3R-NbS$_2$, strained +1.5% in shear between [11$\bar{2}$0] and [0001] | rVV10 | density of states within about 0.2 eV of the Fermi level 0.994 states/eV per atom | mean Fermi velocity 2.068 10⁵ m/s | energy relative to the unstrained cell 0.125 meV/atom | shear stress 0.134 GPa
Ta$_6$NiPt (space group Pm$\bar{3}$, no. 200) | MS1 | density of states within about 0.2 eV of the Fermi level 0.954 states/eV per atom